Calculated properties

| formula | space group | functional | remark | AgCuCdGeSe₄–AgCuCdSnSe₄ mixing energy (I4̄ endmembers as reference) [meV per atom] |
|---|---|---|---|---|
| monoclinic ordered AgCuCdSn₀.₅Ge₀.₅Se₄ | C2 | sX-LDA | doubtful: it includes the strain energy of another functional's geometry | 2.867 |